[r²SCAN] ordered Cd0.8Zn0.2Se0.4Te0.6 [R3m, #160], same cell size and shape as Hg4ZnSe2Te3: min. optical phonon freq. at Γ (imag. as negative) = 22.35 1/cm
[GGA-PBEsol] Ba2AgAuP2 [P-6m2, #187]: min. optical phonon freq. at Γ (imag. as negative) = 63.29 1/cm
[PET-OMat-S (machine-learned potential)] Na2YCuI5Br [P1, #1]: min. optical phonon freq. at Γ (imag. as negative) = 27.97 1/cm
[HSE] ordered Cd0.25Zn0.75Te [P-43m, #215], same cell size and shape as PbZn3Te4: min. optical phonon freq. at Γ (imag. as negative) = 51.97 1/cm